Computed values

Crystal  System  Theory  Remark  Result
(La, Li) co-doped rutile TiO2 (1 Ti-site La and 1 interstitial Li in 8 f.u.)  most stable ordering identified (P1), optimized at zero stress, undistorted rutile axes labeled so that a ≤ b  DFT-PBEsol  not checked against measurements; the rutile cell is partly reconstructed  lattice parameter a 4.946 Å; unit cell parameter b 5.021 Å; lattice parameter c 3.006 Å; cell volume per formula unit 36.79 Å³; maximum deviation of the cell angles from 90° 9.7 °
β-trisilicon tetranitride  H–B complex (H(i)–B(Si)), N↑ − N↓ equivalent to 0 μB at q = 0 and 1 μB at q = -1, higher-lying local minimum at q = -1  HSE06 + one-dimensional multiphonon theory  it has rearranged away from the named sites; one charge is never the lowest (negative U); one vibration describes it poorly; from an extrapolated curve; such values missed their lab check badly, and real capture can be far faster  σ_n (direct multiphonon, 300 K, q = 0) 1.6e-18 cm²; σ_n (direct multiphonon, 150 K, q = 0) 2.4e-20 cm²; σ_n (direct multiphonon, 450 K, q = 0) 2e-17 cm²; electron capture coefficient C_n at 300 K by direct multiphonon capture, initial charge state 0 2.3e-11 cm³/s; activation energy of the electron capture cross-section near 300 K, charge state 0 0.19 eV